First-principles data

Crystal, System, Method, Remark, Result
the gas-phase reaction WCl5 + cyclo[OSiH2OSiH2OSiH2] → W(OSiH2OSiH2OSiH2Cl)Cl4, second reactant: a molecular model of a siloxane ring of three Si; surface modeled: silica, ωB97M-V//ωB97X-D3(BJ), "not checked against measurements; the new group bends back onto the metal, which a surface may not allow; strong spin-orbit coupling is left out; the bond is only partly broken in the product", 298 K reaction enthalpy -64.7 kJ mol⁻¹; Gibbs free energy change for the reaction at 100 °C and 1 bar -2.2 kJ mol⁻¹; Gibbs free energy change for the reaction at 200 °C and 1 bar 14.2 kJ mol⁻¹; Gibbs free energy change for the reaction at 300 °C and 1 bar 30.3 kJ mol⁻¹; Gibbs free energy change for the reaction at 400 °C and 1 bar 46.1 kJ mol⁻¹
gas-phase reaction SnMe3(nBu) → SnHMe3 + C4H8, C4H8: 1-butene, ωB97M-V//PBE0-D3(BJ), not checked against measurements, ΔH_298K for the reaction 99.3 kJ mol⁻¹; Gibbs free energy of reaction at 298 K and 1 bar 52 kJ mol⁻¹; Gibbs free energy of reaction at 500 K and 1 bar 17 kJ mol⁻¹; Gibbs free energy of reaction at 700 K and 1 bar -19 kJ mol⁻¹